Computed values

zincblende gallium monoarsenide, S_As-Si_As pair, charge 0, Cs symmetry, local vibrational mode: the highest of 3
functional: r2SCAN
harmonic vibrational frequency: 400 cm^-1
harmonic vibrational frequency (64-site supercell, single k-point): 393 cm^-1
harmonic vibrational frequency with silicon-30 substituted for the defect's silicon-28 atom: 389 cm^-1

4H-SiC(0001) with one Si–H bond at every outermost Si atom, band of the antisymmetric Si-C stretch of CH3 bonded to Si (mixed with the rock of CH3 bonded to Si; 2 modes per cell) at the reacting site after the step Si-H* + SiMe3(NMe2) → Si-SiMe3* + HNMe2, 1.0 nm² supercell
functional: PBEsol
remark: the product may have lower forms
intensity-weighted ⟨ν̃_harm⟩: 664 cm^-1

anatase titanium(IV) oxide, Al_Ti-H_i pair, charge 0, C1 symmetry, local vibrational mode: the 2nd highest of 2, a bend or wag of H across its bond to O
functional: r2SCAN
harmonic vibrational frequency: 980 cm^-1
harmonic wavenumber after ¹⁶O → ¹⁸O isotopic substitution of one oxygen atom 0.98 Å from the defect's hydrogen: 978 cm^-1

β-Si3N4(0001) functionalized with NH2 at 6.0/nm² and NH at 6.0/nm², band of the symmetric N-H stretch of hydrogen-bonded NH2 bonded to two Si (one mode per cell) at the reacting site after the step N-MoF5* + NH3 → N-MoF4(NH2)* + HF (earlier: MoF6 binds at N-H and loses F as HF; one surface proton had also moved), 1.5 nm² supercell
functional: r2SCAN+rVV10
remark: such values missed their lab check in r2SCAN+rVV10; the product may have lower forms
harmonic frequency: 3129 cm^-1
harmonic frequency with H replaced by D: 2266 cm^-1